Calculated properties

When GaSn₇ (P4̄3m) is calculated with r2SCAN, the r2SCAN resistivity of a square wire of width 8 nm at 300 K is 67.5 μΩ·cm.